formula, space group, system, theory, atomic volume [Å3/atom]
Ta3Nb4Co6, R-3m, (0001) plane strained biaxially by +0.75%, r2SCAN, 14.2
Na3Tl3Ga2N6, P-6, -, PBEsol, 15.5